crystal	system	method	remark	transition level above valence band of amorphous InGaZnO4 (+1/0) [eV]
NH-decorated oxygen vacancy close to the a-SiO2/a-InGaZnO4 interface in model 2	6.6 Å from interface 1 on the amorphous InGaZnO4 side	HISS	one site in one model; the passivant doesn't stay bonded at the defect; the same calculation in HSE06 missed its lab check	1.32